Calculated properties

Q: What does LDA give for BaSrZrTiO$_{6}$ (space group No. 47)?
A: The mean distance from Sr to its 12 nearest neighbours is 2.826 Å.